Al2NbVO8 (Pmma), +1.2% biaxial strain in the (001) plane / HSE06 / first-shell O bond distance (max.): 1.839 angstrom / out-of-plane strain ε⊥ for the (001) orientation: -1.979 %
Cd2Ge3O8 (C2/m), under uniaxial strain of +2.4% in the [100] direction / r2SCAN / first-shell O bond distance (max.): 2.025 angstrom / avg. transverse strain εT: -0.678 %